crystal & space group & case & method & electron band mass [mₑ] \\
\hline
Sr2Br2ClI & P3m1 & - & r2SCAN & 0.45 \\
tetradymite-type Bi2Se2Te & - & two-dimensional (2D) nanosheet, 2 ML & LDA & 0.08 \\